DFT results

DFT-PBEsol predicts that Ni substituting for Ir in CaMnIrGe2 (space group I-4m2) (11.1% Ni) has an a of 4.012 angstrom, a lattice parameter c of 10.64 angstrom, an average bond length at the dopant site (4 nearest neighbors) of 2.360 angstrom and a per-atom volume change ΔV/V_0 of -0.457 %.
DFT-HSE06 gives a (110)-oriented Ti2W surface (space group I4/mmm, No. 139) (slab thickness = 13.5 Å) an electron work function of 4.6 eV.